First-principles data

trigonal RhSeF in P3m1, at 300 kelvin by r2SCAN+rVV10 => median speed (heat carriers along the best direction) 2.4 km/s, median lifetime (heat carriers along the best direction) 12 ps